Calculated properties

Task: estimate the CHGNet 0.3.0 (machine-learned potential) result for TiO₂-II (+5.4% shear strain between [001] and [100]).
Answer: ΔE vs. the undeformed cell 8.625 meV atom⁻¹ and shearing stress 4.838 GPa

Task: estimate the MACE-MPA-0 (machine-learned potential) result for MgV₂O₆ (space group C2/m) (-3.6% uniaxial strain along [100], other dimensions held) (remark: doubtful: a label or description may not fit the structure that was computed).
Answer: ΔE vs. the undeformed cell 3.564 meV atom⁻¹ and uniaxial normal stress (compression negative) -1.950 GPa

Q: What does N12 give for NaAgAl2S4 (space group I-4) (+1% biaxial strain in the (001) plane)?
A: The ΔE vs. the undeformed cell is 0.541 meV atom⁻¹ and the mean in-plane normal stress in the tension-positive convention is 0.459 GPa.

Q: What does LDA give for 4H-SnS₂ (+2% biaxial strain in the (0001) plane, other dimensions held)?
A: The ΔE vs. the undeformed cell is 8.621 meV atom⁻¹ and the mean in-plane normal stress in the tension-positive convention is 3.006 GPa.

Task: estimate the GFN1-xTB (tight binding) result for PbGe₈Si₃ (space group P3m1) (+0.75% shear strain between [1-100] and [11-20]).
Answer: ΔE vs. the undeformed cell 0.061 meV atom⁻¹ and shearing stress 0.156 GPa

Q: What does MACE-MPA-0 (machine-learned potential) give for AuPt₂Zn (space group I4̄m2) (-3% biaxial strain in the (001) plane, other dimensions held)?
A: The ΔE vs. the undeformed cell is 34.18 meV atom⁻¹ and the mean in-plane normal stress in the tension-positive convention is -12.71 GPa.

Q: What does PET-MAD-S 1.6 (machine-learned potential) give for Ga₄N₃As (space group P3m1) (-3% uniaxial strain along [1-100])?
A: The ΔE vs. the undeformed cell is 6.156 meV atom⁻¹ and the uniaxial normal stress (compression negative) is -4.894 GPa.

Task: estimate the r²SCAN result for AlN (space group P42/mnm) (+3% uniaxial strain along [110]).
Answer: ΔE vs. the undeformed cell 9.273 meV atom⁻¹ and uniaxial normal stress (compression negative) 9.428 GPa

Task: estimate the Tersoff (force field) result for GeSi₂ (space group I4̄m2) (-1% biaxial strain in the (001) plane).
Answer: ΔE vs. the undeformed cell 1.967 meV atom⁻¹ and mean in-plane normal stress in the tension-positive convention -1.523 GPa

Task: estimate the TM result for In₄Al₂AsSb₅ (space group P3m1) (+1% biaxial strain in the (0001) plane).
Answer: ΔE vs. the undeformed cell 2.065 meV atom⁻¹ and mean in-plane normal stress in the tension-positive convention 1.019 GPa

Q: What does mBEEF give for Al₃NAs₂ (space group I4̄m2) (-0.75% uniaxial strain along [110])?
A: The ΔE vs. the undeformed cell is 0.420 meV atom⁻¹ and the uniaxial normal stress (compression negative) is -0.977 GPa.

Q: What does PBEsol give for ordered Mg₀.₂₅Hg₀.₇₅S (space group P3m1) (+2.25% shear strain between [1-100] and [0001])?
A: The ΔE vs. the undeformed cell is 0.527 meV atom⁻¹ and the shearing stress is 0.305 GPa.

Task: estimate the r²SCAN result for BaNiF6 (space group R-3m) (+1% uniaxial strain along [1-100]).
Answer: ΔE vs. the undeformed cell 0.295 meV atom⁻¹ and uniaxial normal stress (compression negative) 0.668 GPa

Task: estimate the PET-OMat-S (machine-learned potential) result for Ti2RuSi2 (space group Immm) (+0.8% biaxial strain in the (001) plane).
Answer: ΔE vs. the undeformed cell 2.494 meV atom⁻¹ and mean in-plane normal stress in the tension-positive convention 3.206 GPa

Q: What does r2SCAN-L give for 4H-Ag (+2% biaxial strain in the (0001) plane, other dimensions held) (remark: doubtful)?
A: The ΔE vs. the undeformed cell is 8.763 meV atom⁻¹.

Q: What does PBEsol give for monoclinic WO3 (space group P21/c) (+2% uniaxial strain along [010]) (remark: doubtful: the cells may differ in a second way, such as a distortion that only some of them made, so their differences needn't come from the stated change)?
A: The ΔE vs. the undeformed cell is 1.627 meV atom⁻¹ and the uniaxial normal stress (compression negative) is 1.434 GPa.

Q: What does PBEsol give for alpha-PbO2-type GeO₂ (+5.4% shear strain between [001] and [010])?
A: The ΔE vs. the undeformed cell is 10.42 meV atom⁻¹ and the shearing stress is 6.666 GPa.

Task: estimate the MACE-MPA-0 (machine-learned potential) result for AuCd-type MoIr (-1% biaxial strain in the (001) plane).
Answer: ΔE vs. the undeformed cell 6.894 meV atom⁻¹ and mean in-plane normal stress in the tension-positive convention -7.596 GPa

Task: estimate the PBEsol result for rhombohedral BaTiO₃ (space group R3m) (+1.5% uniaxial strain along [11-20], other dimensions held).
Answer: ΔE vs. the undeformed cell 2.025 meV atom⁻¹ and uniaxial normal stress (compression negative) 3.743 GPa

Task: estimate the PBEsol result for AgCu₂PS₄ (space group Pmn2₁) (-0.8% biaxial strain in the (001) plane).
Answer: ΔE vs. the undeformed cell 1.044 meV atom⁻¹ and mean in-plane normal stress in the tension-positive convention -1.169 GPa

Q: What does r2SCAN+SOC give for BaSiF₆ (space group R3̄m) (+3% uniaxial strain along [0001], other dimensions held)?
A: The ΔE vs. the undeformed cell is 4.364 meV atom⁻¹ and the uniaxial normal stress (compression negative) is 3.329 GPa.

Task: estimate the BEEF-vdW result for PbSnSe2 (space group P4/mmm) (-1.6% biaxial strain in the (001) plane).
Answer: ΔE vs. the undeformed cell 6.039 meV atom⁻¹ and mean in-plane normal stress in the tension-positive convention -2.090 GPa

Q: What does PBEsol give for 2H-YCuO₂ (+2.4% shear strain between [11-20] and [1-100])?
A: The ΔE vs. the undeformed cell is 1.623 meV atom⁻¹ and the shearing stress is 1.440 GPa.

Q: What does LDA give for AlBiSe (space group P2₁/m) (+2.4% uniaxial strain along [010])?
A: The ΔE vs. the undeformed cell is 2.982 meV atom⁻¹ and the uniaxial normal stress (compression negative) is 1.428 GPa.

Task: estimate the OFR2 result for ordered AlP₀.₇₅As₀.₂₅ (space group R3m) (-1.5% biaxial strain in the (0001) plane).
Answer: ΔE vs. the undeformed cell 5.848 meV atom⁻¹ and mean in-plane normal stress in the tension-positive convention -2.903 GPa

Q: What does GFN1-xTB (tight binding) give for Pb3SnSeTe3 (space group P4/mmm) (+3% biaxial strain in the (001) plane, other dimensions held)?
A: The ΔE vs. the undeformed cell is 45.82 meV atom⁻¹ and the mean in-plane normal stress in the tension-positive convention is 8.116 GPa.

Task: estimate the r²SCAN result for ordered Rb₀.₂₅K₀.₇₅NaS (space group I4mm) (+3.6% shear strain between [100] and [001]).
Answer: ΔE vs. the undeformed cell 1.287 meV atom⁻¹ and shearing stress 0.436 GPa

Q: What does PET-OMAD-S (machine-learned potential) give for SrPdAg₄ (space group P6̄m2) (-2% biaxial strain in the (10-10) plane)?
A: The ΔE vs. the undeformed cell is 7.727 meV atom⁻¹ and the mean in-plane normal stress in the tension-positive convention is -3.156 GPa.

Q: What does HSE06 give for SrMoF₆ (space group P312) (+1.6% biaxial strain in the (11-20) plane) (remark: doubtful: the cells may differ in a second way, such as a distortion that only some of them made, so their differences needn't come from the stated change)?
A: The ΔE vs. the undeformed cell is 1.001 meV atom⁻¹ and the mean in-plane normal stress in the tension-positive convention is 0.776 GPa.

Task: estimate the r²SCAN result for ordered In₀.₂₅Al₀.₇₅P₀.₇₅As₀.₂₅ (space group Pmm2) (-0.75% biaxial strain in the (001) plane).
Answer: ΔE vs. the undeformed cell 0.970 meV atom⁻¹ and mean in-plane normal stress in the tension-positive convention -0.935 GPa

Q: What does PET-OMat-S+D3(BJ) (machine-learned potential) give for magnesite (MgCO₃) (space group R3̄c) (-4.5% uniaxial strain along [1-100])?
A: The ΔE vs. the undeformed cell is 13.63 meV atom⁻¹ and the uniaxial normal stress (compression negative) is -10.09 GPa.

Task: estimate the PET-OMAD-S (machine-learned potential) result for fergusonite LaNbO₄ (space group C2/c) (-2.4% biaxial strain in the (001) plane).
Answer: ΔE vs. the undeformed cell 5.966 meV atom⁻¹ and mean in-plane normal stress in the tension-positive convention -2.927 GPa